Simulation summary

Crystal	Symmetry	Theory	Remark	Excess enthalpy over a mechanical mixture of Imm2 Pb4SnSe2Te3 and Imm2 Cd4SnSe2Te3 [meV per atom]
Sn2Pb3Cd5Se4Te6	C2, No. 5	SG4	doubtful: it includes the strain energy of another functional's geometry	27.00